| formula | symmetry | functional | remark | ⟨vF⟩ [10⁵ m/s] |
|---|---|---|---|---|
| MgGa₂ | I4/mmm, No. 139 | PBEsol | doubtful | 10.95 |
| Ni₂CuIn | P4/mmm, No. 123 | r2SCAN | doubtful | 4.210 |
| PdCd | Pm3̄m, No. 221 | PBEsol+SOC | doubtful | 7.781 |
| L12 Pt₃Ag | - | SCAN | - | 4.199 |